Ni(CH₂CHCH₂)(CH₂CHCH)(ads) on Ni₂Al₃(101̄1) with Al termination / rev-vdW-DF2 / minimum bond length from adsorbed-species nickel to surface aluminum: 2.36 Å / minimum bond length from adsorbed-species carbon to surface aluminum: 2.06 Å / longest nickel-carbon bond length in the adsorbate: 2.16 Å / length of the longest C-C bond within the adsorbed species: 1.53 Å